Ti3Cr2 in R-3m by LDA => density of states within about 0.2 eV of the Fermi level 1.015 states/eV per atom
Si in R-3m by HSE06 (remark: doubtful: it relaxed to a cell whose proportions differ from the given one's by over 8%) => density of states within about 0.2 eV of the Fermi level 0.379 states/eV per atom, mean Fermi velocity 16.75 10⁵ m/s
AuAg2Se2 in C2/m, on the lattice of AuAg2S2 by LDA => density of states within about 0.2 eV of the Fermi level 0.417 states/eV per atom
NbMoS4 in R3m, at 4.5 GPa by rev-vdW-DF2 (remark: doubtful: the average over energy may be far from the value at the Fermi level itself, and can even change the other way) => density of states within about 0.2 eV of the Fermi level 0.417 states/eV per atom